First-principles data

1. orthorhombic BeGeN2(100) (Pna2_1, orthorhombic), 12.9 Å film: HISS conduction band minimum below the vacuum level 3.39 eV
2. tetragonal Al6GaAs7 (I-4m2, tetragonal), Li_i⁰, 28-atom cell, from the pure elements: PBEsol formation energy E_f 0.28 eV
3. La4NiPd3Zn2 (Cm): HSE06 calculated energy gap 0.00 eV
4. BaTa4O6 (P4/mmm), Zr substituting for Ba, 1 in 4: r2SCAN substitution energy 4.52 eV